{"compound": "Ta₂GaB", "space_group": "P6₃/mmc, #194", "system": "no spin", "method": "r2SCAN", "enthalpy of formation [eV/atom]": -0.54}
{"compound": "NaB₆", "space_group": "Pm3̄m, #221", "method": "PBEsol", "enthalpy of formation [eV/atom]": 0.02}
{"compound": "Ca₃Nb₂O₈", "space_group": "I4₁/a, #88", "method": "HSE06", "enthalpy of formation [eV/atom]": -3.03}
{"compound": "Y3BiO6", "space_group": "R-3", "method": "r2SCAN", "enthalpy of formation [eV/atom]": -3.15}
{"compound": "BeHfTe", "space_group": "P4/nmm, #129", "method": "r2SCAN", "enthalpy of formation [eV/atom]": -0.06}
{"compound": "Li2IrIn", "space_group": "F-43m", "method": "PBEsol", "enthalpy of formation [eV/atom]": -0.25}
{"compound": "Sc₄Se₃S₂", "space_group": "C2/m, #12", "method": "r2SCAN", "enthalpy of formation [eV/atom]": -2.02}
{"compound": "CuMnTe₄", "space_group": "P2/m, #10", "method": "r²SCAN+rVV10", "enthalpy of formation [eV/atom]": -0.19}
{"compound": "LuTa7O19", "space_group": "P-6c2", "method": "HSE06", "enthalpy of formation [eV/atom]": -3.03}
{"compound": "Sr₆VO₈", "space_group": "Fm3̄m, #225", "method": "r2SCAN", "enthalpy of formation [eV/atom]": -2.91}
{"compound": "Sc₃HfN₄", "space_group": "Cmmm, #65", "method": "r2SCAN", "enthalpy of formation [eV/atom]": -2.18}
{"compound": "IrIn₁₆Ga₁₅Sb₃₂", "space_group": "Imm2, #44", "method": "r²SCAN+rVV10", "enthalpy of formation [eV/atom]": -0.16}
{"compound": "Zr₂₇Ti₂₆C₅₄As", "space_group": "P1̄, #2", "method": "r2SCAN", "enthalpy of formation [eV/atom]": -0.86}
{"compound": "La₂Mn₃ZnGe₄", "space_group": "P4₂/mcm, #132", "method": "r2SCAN", "enthalpy of formation [eV/atom]": -0.62}
{"compound": "Pt3Bi4Te2", "space_group": "P31m", "method": "r²SCAN+rVV10", "enthalpy of formation [eV/atom]": -0.31}
{"compound": "Na₅P₃O₁₀", "space_group": "C2/c, #15", "method": "r²SCAN+rVV10", "enthalpy of formation [eV/atom]": -2.45, "expt.": "formation enthalpy = -1054 kcal/mol (form II, 298 K)"}
{"compound": "SrMg₈Hg₃Se₁₂", "space_group": "P1, #1", "method": "HSEsol", "enthalpy of formation [eV/atom]": -1.16}
{"compound": "Cd₃TeS₂", "space_group": "Cc, #9", "method": "r²SCAN+rVV10", "enthalpy of formation [eV/atom]": -0.68}
{"compound": "MgPd₅Hg₂", "space_group": "I4/mmm, #139", "method": "r2SCAN", "enthalpy of formation [eV/atom]": -0.35}
{"compound": "Mg₃Pd₅", "space_group": "Pbam, #55", "method": "r2SCAN", "enthalpy of formation [eV/atom]": -0.63}
{"compound": "CuPdS₂", "space_group": "P4₂/mmc, #131", "method": "r2SCAN", "enthalpy of formation [eV/atom]": -0.35}
{"compound": "Y8Sc18AlN27", "space_group": "P3m1", "method": "r²SCANh", "enthalpy of formation [eV/atom]": -2.03}
{"compound": "ZnGa3ON3", "space_group": "Pmn21", "method": "r2SCAN", "enthalpy of formation [eV/atom]": -0.90}
{"compound": "HfTa₂C₂", "space_group": "Immm, #71", "method": "r2SCAN", "enthalpy of formation [eV/atom]": -0.77}